Simulation summary

single Ru adatom on Cu(100) with In in a quarter of its top layer | r2SCAN+rVV10 (remark: not checked against measurements; the adatom is metastable, as it's lower once it enters or rearranges the surface; it may sink or react before it hops; the added element's arrangement is assumed) | hopping barrier along the easiest diffusion direction: 0.653 eV | exchange diffusion barrier with a surface atom: 0.295 eV
substitutional nitrogen impurity (N_O) in amorphous In-Ga-Zn-O of composition In:Ga:Zn = 2:2:1, at an O site originally bonded to Ga at 1.85 Å, Ga at 1.86 Å, In at 2.25 Å | HISS (remark: a learned potential made the glass; not checked against measurements, and a related check on crystals missed; one site in one model) | (+1/-1) level's depth below the conduction band minimum: 1.34 eV | (+1/-1) level relative to the valence band maximum: 2.04 eV
an NbOI2-type monolayer of NbOCl2, at +4% biaxial strain, relaxed from a polar start | r2SCAN meta-GGA (remark: not checked against measurements) | 2D stress along the metal-oxygen chain axis (positive if tensile): 3.12 N/m | 2D stress along the halogen-bridged axis (positive if tensile): 2.90 N/m
Rh self-diffusion along the Σ11 (113)[1-10] symmetric tilt grain boundary in fcc Rh | r2SCAN meta-GGA (remark: this method missed its lab check) | Arrhenius activation energy for diffusion along [1-10], including any point-defect formation term: 2.32 eV | Arrhenius activation energy for diffusion along [33-2], including any point-defect formation term: 3.24 eV | activation energy in the easiest direction minus the bulk value: -1.38 eV
t-HfO2, substitutional As on the O site | DD-RSH-CAM | As–Hf nearest-neighbour bond length for charge -1: 2.46 Å | distance of the As atom from the lattice site, charge -1: 0.44 Å
diamond cubic Si, Nb at a substitutional site, charge 0, spin 1/2, about D2d symmetry, nucleus: Si with 4 Si at 2.35 to 2.36 Å, 7.7 Å from the atom with the most spin, mean of 8 alike | PBEsol on HSE06 geometries (remark: the isotropic part lacks core polarization) | isotropic ²⁹Si hyperfine parameter A_iso: -2.23 MHz | b(²⁹Si) (A∥ = a + 2b): 0.09 MHz
a-SiO2 slab with 4.1 surface OH per nm², tetrakis(dimethylamido)titanium adsorbed on a full inhibitor layer of acetic acid (bound by AcOH + OH* → C2H3O2* + H2O; 3.4 per nm²), less one molecule per cell,, 1.45 nm² cell, gas at 10 Pa | transition-state theory on ωB97M-V//r2SCAN+rVV10 (remark: not checked against measurements; one patch of a glass that a learned potential made; the slab has a lower form; with estimated vibrations) | log10 of the fractional coverage of physisorbed or chemisorbed intact molecules in equilibrium with the gas at 250 °C, not counting reactions: -7.3
reaction Al(acac)Cl2* → AlCl2* + acac* on Al-terminated θ-CuAl2(001), acac: acetylacetonate | rev-vdW-DF2 (remark: this method puts whole depositions too far uphill; an adsorbate has partly split; the surface itself rearranges) | reaction energy E_rxn, non-interacting separate adsorbates: 0.35 eV